Computed values

At the MACE-MPA-0 (machine-learned potential) level, a substitutional Ta impurity at the vanadium site in Ca₂VN₃ in Cmc2₁ (1 in 6) shows a substitution energy of -0.71 eV.
At the PBEsol level, Mn₄NiAuN₂ in P6̄m2 shows a lowest optical phonon at the zone centre (negative if imaginary) of 69.09 cm⁻¹.
At the r2SCAN level, Bi substituting for Sn in NbMoSn4 in I4/mcm (1 in 16) shows a density of states within about 0.4 eV of the Fermi level of 0.558 states/eV per atom.
At the DD-r2SCANH level, a substitutional Ag impurity at the Bi site in dreyerite (bismuth vanadate) (1 in 8) shows a theoretical widest gap near the Fermi level of 2.597 eV and a theoretical gap between filled and empty levels of 1.629 eV.
According to LDA, CuCo₂Sn₂ in Pmma (remark: doubtful: it includes the strain energy of another functional's geometry) has a formation energy of -0.16 eV/atom.
At the AM05 level, a neutral Al antisite on the Ga site (site 1 of 3) in Ga₃Al₂N₄P in Cm (30-atom cell, from the pure elements) (remark: doubtful: it includes the strain energy of another functional's geometry) shows a formation energy of -1.25 eV.
At the HSE06 level, CeFe₂P₂ in I4/mmm shows a theoretical band gap of 0.00 eV.
According to r2SCAN+SOC, Ta₅W₄Pd(101) surface in P4/mmm (12.7 Å film) has a density of states within about 0.2 eV of the Fermi level of 0.721 states/eV per atom.
At the r2SCAN level, a neutral Pb self-interstitial in Mg₄PbP₂As₂ in P4/mmm (36-atom cell) shows a density of states within about 0.4 eV of the Fermi level of 0.397 states/eV per atom.
At the OFR2 level, chalcopyrite BeGeN₂(110) surface (8.9 Å film) (remark: doubtful: it includes the strain energy of another functional's geometry) shows a surface energy of 2.31 J/m2.
According to PBEsol, GdY₃C₈ in Immm has a volume of 13.6 Å³/atom.
At the PET-MAD-S 1.6 (machine-learned potential) level, a substitutional Zn impurity at the Ga site (site 2 of 2) in In₄Ga₃Sb₇ in I4̄m2 (1 in 6) shows a substitution energy of 0.32 eV.
At the r2SCAN level, the (110) surface of Hf4PdCu in P4/mmm (9.0 Å film) shows a mean distance to the nearest neighbour of 2.725 Å, a distance between the film's outermost nuclei of 6.670 Å and a shortest distance between two atoms of 2.677 Å.
According to rev-vdW-DF2, Y₄AgZn(110) surface in P4/mmm (12.5 Å film) (remark: doubtful: it includes the strain energy of another functional's geometry) has a surface energy of 1.06 J/m2.
At the HSE06 level, B19 TiAu(100) surface (4.6 Å film) (remark: doubtful: it includes the strain energy of another functional's geometry) shows a surface energy of 1.56 J/m2.
According to rev-vdW-DF2, LaPdGeP in P4/nmm (remark: doubtful: it includes the strain energy of another functional's geometry) has a formation energy of -0.98 eV/atom.
According to r2SCAN, Y₄Sb₃S in Cmmm has a lattice constant a of 8.562 Å, a lattice constant b of 12.11 Å and a lattice constant c of 4.285 Å.
At the vdW-DF2 level, a substitutional Bi impurity at the Te site in CaYCuSTe₂ in Cmcm (1 in 12) (remark: doubtful) shows a net spin moment of the cell of 0.124 μB and a largest spin moment on one atom of 0.025 μB.
According to HSE06, RbSnInCl₆ in P312 has a theoretical smallest direct gap of 4.107 eV.
At the r2SCAN level, CoPt₂Cu in I4/mmm shows a formation energy of -0.14 eV/atom.
At the r2SCAN+SOC level, a neutral Ga self-interstitial in ordered BaIn₂.₅Ga₁.₅ in P4̄m2 (30-atom cell) shows a density of states within about 0.4 eV of the Fermi level of 0.293 states/eV per atom.
At the HSE06 level, the (001) surface of Fe2Sn13 in P-1 (15.7 Å film) shows a density of states within about 0.2 eV of the Fermi level of 0.372 states/eV per atom.
At the LDA level, RbMo₃Se₃(101̄0) surface in P6₃/m (8.0 Å film) shows a work function of 3.02 eV.
At the LDA level, a neutral vacancy on the Mo sublattice (site 1 of 3) in Mo₃VS₅Se₃ in Pm (24-atom cell) shows a density of states within about 0.4 eV of the Fermi level of 0.462 states/eV per atom.
At the HSE12s level, a neutral Zr self-interstitial in LiZrMn₂Se₆ in P3̄m1 (30-atom cell) shows a net spin moment of the cell of 24.57 μB and a largest spin moment on one atom of 4.490 μB.
At the r2SCAN level, a substitutional Cd impurity at the Nb site in beta-diniobium carbide in P3̄1m (1 in 18) shows a density of states within about 0.4 eV of the Fermi level of 0.455 states/eV per atom.
According to optB88-vdW, a neutral vacancy on the Sn sublattice (next to 3 Au and 1 Cu) in Au₄CuInSn₆ in P1 (24-atom cell) has a density of states within about 0.4 eV of the Fermi level of 0.420 states/eV per atom.
At the HSE06 level, a substitutional Na impurity at the Mg site in ordered Mg₀.₇₅Hg₀.₂₅S in P4̄3m (1 in 12) shows a substitution energy of 3.18 eV.
According to r2SCAN+SOC, Ni₃Sb in I4/mmm has a density of states within about 0.4 eV of the Fermi level of 0.753 states/eV per atom.
At the r2SCAN+SOC level, Pb₃S₂Se(100) surface in Immm (8.4 Å film) shows a theoretical smallest direct gap of 1.152 eV.
At the LDA level, a substitutional Ni impurity at the Ge site (site 1 of 2) in Y₈Ge₅Te in I4̄ (1 in 10) (remark: doubtful: it includes the strain energy of another functional's geometry) shows a substitution energy of 1.85 eV.
According to v2-sregTM, cadmium telluride(110) surface in Pnma (7.9 Å film) has an electron affinity of 3.70 eV. As measured, CdTe (zinc blende, F-43m) has an electron affinity of 4.28 eV (300 K).